According to r²SCAN+rVV10, tetragonal Li₄CaEuPb₂ in No. 123 has a total magnetic moment per atom of 0.00 μ_B/atom.
According to HSEsol, triclinic NaMoS₂ in No. 2 has a total magnetic moment per atom of 0.00 μ_B/atom.
According to r2SCAN, cubic Ca₂OsH₆ in No. 225 has a calculated band gap of 3.10 eV.
At the r²SCAN+U level, rhombohedral CsCoF₃ in No. 166 shows a total magnetic moment per atom of 0.00 μ_B/atom.
According to r²SCAN, harmonic, rhombohedral Y₇ScO₁₂ in No. 148 has a min ω_opt(Γ) (r2SCAN, < 0 if imaginary) of 106 1/cm, a highest zone-centre mode frequency from r²SCAN, neglecting LO–TO splitting of 615 1/cm, a r2SCAN frequency of the softest cell-doubling mode (imaginary shown as negative) of 72 1/cm, a frequency of the most unstable phonon mode from r2SCAN (negative, or 0 if all modes are stable) of 0 1/cm, a maximum phonon frequency (r2SCAN) of 647 1/cm and a mean vibrational frequency from the r²SCAN functional of 327 1/cm.
According to PBE, tetragonal Eu₂VO₃Br in No. 129 has a total magnetic moment per atom of 0.00 μ_B/atom.
At the r²SCAN+U level, Rb2CrO4 in P-3m1 shows a first-step weight loss due to O₂ release of 5.6 %.
At the r2SCAN level, Rh2HfIn in Fm-3m (remark: the magnetic order is undecided) shows a total magnetic moment per atom of 0.12 μ_B/atom.